DFT results

formula	symmetry	system	theory	remark	result
monoclinic Ag4Bi	C2/m	-	r2SCAN	-	density of states within about 0.2 eV of the Fermi level 0.257 states/eV per atom; shear modulus (Hill average) 15.37 GPa; Young's modulus (Hill average) 43.36 GPa; Poisson's ratio (Hill average) 0.411; longitudinal speed of sound in a polycrystal 3.081 km/s; transverse speed of sound in a polycrystal 1.198 km/s
tetragonal ordered W0.75Mo0.25O3	I4mm	-	PBEsol	doubtful	extinction coefficient at 589 nm 0.516
Ba5Sb2OTe	P4/mmm	on the lattice of Ba5Sb2OSe	r2SCAN	-	hole mass (harmonic mean over directions) 0.265 m_e
monoclinic Zr2VCo2Cu	C2/m	-	r2SCAN	-	lattice constant a 8.170 Å; lattice constant b 5.084 Å; lattice constant c 5.067 Å; density 7.926 g/cm³; mean distance to the nearest neighbour 2.550 Å
AgCu3Al6	P3m1	-	r2SCAN	-	density of states within about 0.2 eV of the Fermi level 0.226 states/eV per atom
rhombohedral Bi8Te3	R-3m	-0.5% biaxial strain in the (0001) plane	MACE-MPA-0 (machine-learned potential)	-	volume 36.6 Å³ per atom
tetragonal Mn2Fe3Co5	P4/mmm	-	AM05	-	density of states within about 0.2 eV of the Fermi level 1.411 states/eV per atom; spin polarisation near the Fermi level 16.73 %; largest spin moment on one atom 2.138 μB
monoclinic Nb2NiBi	P2_1/m	-0.5% biaxial strain in the (010) plane	HSEsol+SOC	-	volume 17.4 Å³ per atom
trigonal diniobium carbide (Nb2C)	P-3m1	+0.75% biaxial strain in the (10-10) plane	AM05	-	density of states within about 0.2 eV of the Fermi level 0.426 states/eV per atom; mean Fermi velocity 3.664 10⁵ m/s; energy relative to the unstrained cell 0.228 meV/atom; mean in-plane stress, positive in tension 1.865 GPa
rhombohedral CaZnSSe	R3m	-	HSE06@PBE	-	theoretical band gap 2.57 eV
rhombohedral Rb3TaSeTe3	R3m	on the lattice of K3TaSeTe3	PET-OMat-S (machine-learned potential)	-	elastic constant C11 21.41 GPa; elastic constant C12 15.14 GPa; elastic constant C13 12.13 GPa; elastic constant C33 33.57 GPa; elastic constant C44 5.62 GPa
Au2Cu3	C2/m	-	EAM (force field)	-	volume 14.0 Å³ per atom
triclinic C20F14N4	P-1	at 3 GPa	PBEsol+D3(BJ)	doubtful	mean electron mass 3.35 electron masses
orthorhombic BaLaCuS2Se	Cmcm	+3% biaxial strain in the (100) plane	PBEsol	-	theoretical band gap 1.02 eV
PbHgSe2	Amm2	-	LDA	-	theoretical band gap 0.00 eV
C5H12N2S	P21/c	at 0.5 GPa	r²SCAN+D3(BJ)	without LO-TO splitting	top optical phonon 3360 cm⁻¹